chalcopyrite LiGaTe2 was studied in r2SCAN+rVV10, where its bulk modulus equals 32 GPa.

Within r2SCAN+rVV10, monoclinic Ti6WO15 (P21/m, #11) is found to have a bulk modulus of 138 GPa.

monoclinic Mg4ZrN4 (P2/c, #13) was studied in r²SCAN, where its bulk modulus equals 123 GPa.

Within LDA, orthorhombic K4Nb9O16 (Fmm2, #42) is found to have a bulk modulus of 152 GPa.